Simulation summary

Formula; Symmetry; Case; Theory; Result
rhombohedral BiFeSe₃; R3m, rhombohedral; -; RPBE; calculated band gap E_g 0.00 eV
orthorhombic TaVN₂; Imm2, orthorhombic; -1.5% uniaxial strain along [010]; PET-OMAD-S (machine-learned potential); V/N 9.5 Å^3/atom